First-principles data

In2AlGaTeSe3 in Cm / DFT-HSE06 / ρ 4.867 g/cc / avg. NN distance r_NN 2.589 Å / unit cell dimension a 6.459 Å / lattice constant b 12.63 Å / c-axis length 6.598 Å / lattice angle β of the conventional cell 118.8 degrees